Calculated properties

[r2SCAN] triclinic ordered In₀.₅Ga₁.₅STe₂ (P1, triclinic) (remark: doubtful: two programs disagree under PBEsol): mean distance from Ga to its nearest neighbour = 2.229 Å
[PBEsol] trigonal RbAgHfF₆ (rubidium silver hafnium fluoride) (P312, trigonal), constrained to the KAgHfF₆ lattice: lowest optical phonon at the zone centre (negative if imaginary) = -26.80 cm⁻¹, mean electronic relative permittivity = 2.197, long-wavelength refractive index (mean over directions) = 1.482, birefringence (extraordinary less ordinary index) = -0.073
[HISS] trigonal Cd₆Se₃TeS₂ (P31m, trigonal): longitudinal speed of sound in a polycrystal = 3.822 km/s, transverse speed of sound in a polycrystal = 1.815 km/s, elastic Debye temperature = 199.7 K
[r2SCAN] CaMg2As2 (P-3m1): mean lattice thermal conductivity at 300 K = 7.228 W/(m K), lattice thermal conductivity across the c axis at 300 K = 7.742 W/(m K), lattice thermal conductivity along the c axis at 300 K = 6.200 W/(m K), mean lattice thermal conductivity at 300 K with a single isotope of each element = 7.343 W/(m K)